Simulation summary

AgIn10Se16 (space group P-4m2), no spin / r2SCAN+rVV10 / formation enthalpy -0.6 eV/atom
B16RhRu7 (space group Imm2, no. 44) / r²SCAN / formation enthalpy -0.3 eV/atom
double perovskite Ca2GaNbO6 / r²SCAN / formation enthalpy -3.0 eV/atom
Cd3Mg2N4Na2Zr8 (space group P3m1, no. 156) / r²SCAN / formation enthalpy -0.9 eV/atom